Computed values

crystal, method, remark, mixing energy relative to Ni and Pt in the Fm-3m structure [meV atom⁻¹]
L12-ordered NiPt3, AM05, doubtful: it includes the strain energy of another functional's geometry, -54.68